Crystal & Symmetry & Functional & net magnetization [μB/atom] \\
\hline
Li4H(NH2)3 & Pmm2 & HSE & 0.00 \\
YThTaO6 & P1 & HSE & 0.00 \\